DFT results

At the r²SCAN level, PtThSi3 (I4mm, No. 107) shows a calculated density of 9.53 g/cm^3, an E_hull (compound itself excluded from the hull) of 70 meV per atom, a cohesive energy of 5.90 eV/atom and a total DOS at the Fermi energy of 0.30 per eV per atom.
According to r²SCAN, calcium metaborate (P-3c1, No. 165) has a calculated density of 1.49 g/cm^3 and a cohesive energy of 6.45 eV/atom. Experimentally, CaB2O4 (calciborite, Pccn) has a density of 2.88 g/cm³ (measured specific gravity).
According to r²SCAN, BaSiC (P2, No. 3) has a calculated density of 3.73 g/cm^3, an E_hull (compound itself excluded from the hull) of 148 meV per atom and a cohesive energy of 5.00 eV/atom.
At the r2SCAN+rVV10 level, MgAs2Te2Se2 (R-3m, No. 166) shows a calculated density of 5.53 g/cm^3 and a cohesive energy of 3.03 eV/atom.
According to r²SCAN, AlGaRu (P4/mmm, No. 123) has a calculated density of 7.94 g/cm^3, an E_hull (compound itself excluded from the hull) of 60 meV per atom, a cohesive energy of 4.80 eV/atom and a total DOS at the Fermi energy of 0.17 per eV per atom.
At the r²SCAN level, SnMg3Li2B4 (P-3m1, No. 164) shows a calculated density of 2.95 g/cm^3, an E_hull (compound itself excluded from the hull) of 117 meV per atom, a cohesive energy of 3.78 eV/atom and a total DOS at the Fermi energy of 0.21 per eV per atom.
According to r²SCAN, RuW (P4/mmm, No. 123) has a calculated density of 16.06 g/cm^3, an E_hull (compound itself excluded from the hull) of 120 meV per atom, a cohesive energy of 7.05 eV/atom and a total DOS at the Fermi energy of 0.95 per eV per atom.
According to r²SCAN, Al3Co2Mn (P-3m1, No. 164) has a calculated density of 5.72 g/cm^3, a cohesive energy of 4.31 eV/atom and a total DOS at the Fermi energy of 0.343 per eV per atom.